aqueous [Ru(C2H3O2)(H2O)5]²⁺, octahedral, doublet, ligand bound by 1 carboxyl O; ligand, in any protonation state: acetate by ωB97M-V/SMD//B3LYP-D4 with no outer waters -> Wiberg bond order from Ru to the ligand's carboxyl O 0.54, lowest Wiberg bond order from Ru to water 0.32, highest Wiberg bond order from Ru to water 0.40
aqueous [Ru(C2H4NO2)(OH)(H2O)3]⁺ ion, octahedral, doublet, ligand bound by 1 amine N and 1 carboxyl O; ligand, in any protonation state: glycinate by ωB97M-V/SMD//B3LYP-D4 with no outer waters -> Wiberg bond order from Ru to the ligand's carboxyl O 0.48, Wiberg bond order from Ru to the ligand's amine N 0.47, Wiberg bond order from Ru to hydroxide 0.74, lowest Wiberg bond order from Ru to water 0.25, highest Wiberg bond order from Ru to water 0.30